Computed values

Crystal, Symmetry, Method, Result
orthorhombic Er5CoSb2, No. 62, r2SCAN+rVV10, net magnetic moment excluding 4f moments 0.31 μB per formula unit; magnetization μ₀M without 4f moments 0.018 T; percentage spin polarisation at EF without 4f moments 27
rhombohedral MgCo2SbO6, No. 146, r2SCAN+U, effective mass of electrons 3.40 mₑ
orthorhombic PbUO4, No. 57, r2SCAN, Pb 6s PDOS per atom integrated over occupied states 1.9; occupied Pb 6s band center relative to the valence band maximum -5.66 eV; Pb 6p PDOS per atom integrated over occupied states 0.8; occupied Pb 6p band center relative to the valence band maximum -3.45 eV; U 6d PDOS per atom integrated over occupied states 1.7; occupied U 6d band center relative to the valence band maximum -3.76 eV
triclinic ordered Ca5Ge2.25Si0.75O11, No. 1, r2SCAN, energy above the convex hull 12 meV/atom; cohesive energy (E_coh) 5.70 eV/atom; density ρ 3.65 g/cc
tetragonal Ca2YbCu2O4Br2, No. 139, r2SCAN+U+rVV10, "Yb 5d PDOS per atom integrated over occupied states 1.1; ytterbium 5d band centre (filled states only, Fermi level at zero) -4.91 eV; Yb 4f PDOS per atom integrated over occupied states 13.5; ytterbium 4f band centre (filled states only, Fermi level at zero) -1.49 eV; Cu 3d PDOS per atom integrated over occupied states 9.4; copper 3d band centre (filled states only, Fermi level at zero) -3.94 eV"
rhombohedral Sc2PTe, No. 166, r2SCAN, plasma frequency ωp 3.71 eV; root-mean-square Fermi velocity 5.04 ×10⁵ m/s; ρ0 × λ 18.5 ×10⁻¹⁶ Ω m²; min. plasma freq. 2.16 eV; plasma frequency along the direction where it is highest 4.28 eV; resistivity × MFP along the best axis 14.0 ×10⁻¹⁶ Ω m²
La2Pt3, Immm, r2SCAN, G-modulus 26.6 GPa; Young's modulus E 73.7 GPa; Poisson ratio (ν) 0.39; density ρ 12.4 g/cc; bulk modulus of elasticity 108 GPa; universal elastic anisotropy (AU) 0.50
rhombohedral Ca8AsP3Br4, No. 166, r2SCAN+rVV10, conduction-band density-of-states effective mass 0.89 mₑ; conduction band effective density of states Nc at 300 K 2.1e+19 cm^-3; CB1–CB2 separation 0.01 eV; mh* 2.0 mₑ; hole density-of-states effective mass 2.9 mₑ; Nv at 300 K 1.3e+20 cm^-3